Simulation summary

Crystal, Case, Method, Remark, "Rh 3d5/2 BE (vs. E_F, one-point calibration to experiment) [eV]", Rhodium 3d5/2 core-electron binding energy shift (ΔCEBE) from the same level in the substrate [eV]
pristine Rh(111), "surface Rh atom (bonded to 9 Rh, and to I of the adsorbate; 0.1 Å above the adsorbate-free surface's top heavy atom; one of 3 alike) beside intact adsorbed HI, areal coverage of 1.01 per square nanometer", PBEsol ΔSCF on r2SCAN+rVV10 geometries, "its lab check passed, but had no case like this; at best metastable, as a reacted form is lower", 306.87, -0.35